Computed values

transition-state theory on rev-vdW-DF2//r²SCAN+rVV10 gives tetrakis(dimethylamido)hafnium adsorbed on a full inhibitor layer of imidazole (bound by imidazole + OH* → C3H3N2* + H2O; 3.3 per nm²) on OH-terminated amorphous HfO2 (6.7 OH nm⁻²) (1.19 nm² cell) (remark: not checked against measurements; one patch of a glass that a learned potential made; with estimated vibrations) a Arrhenius activation energy of molecular desorption (250 °C) of 1.14 eV, a log10 of the rate constant of molecular desorption in s⁻¹ (150 °C) of 8.1, a log10 of the rate constant of molecular desorption in s⁻¹ (250 °C) of 10.7 and a log10 of the rate constant of molecular desorption in s⁻¹ (350 °C) of 12.5. transition-state theory on r²SCAN+rVV10 predicts that bis(cyclopentadienyl)nickel adsorbed on a full inhibitor layer of (dimethylamino)trimethylsilane (bound by SiMe3(NMe2) + H* → SiC3H9* + C2H7N; 0.7 per nm²) on SiOCH, modeled as methylated amorphous SiO2 with 2.8 Si-CH3 and 1.4 OH per nm² (1.45 nm² cell) (remark: not checked against measurements; one patch of a glass that a learned potential made; the slab may have a lower form; with estimated vibrations) has a Arrhenius activation energy of molecular desorption (250 °C) of 0.46 eV, a log10 of the prefactor of molecular desorption in s⁻¹ (250 °C) of 16.2, a log10 of the rate constant of molecular desorption in s⁻¹ (150 °C) of 10.6, a log10 of the rate constant of molecular desorption in s⁻¹ (250 °C) of 11.7 and a log10 of the rate constant of molecular desorption in s⁻¹ (350 °C) of 12.4.